the reaction MoO2F2(g) + SiH(CH3)3(g) → Mo(s) + SiF2(g) + 2 CO(g) + 7/2 H2(g) + CH3(g) by CCSD(T) with measured sublimation enthalpies -> reaction enthalpy at 298 K 4.10 eV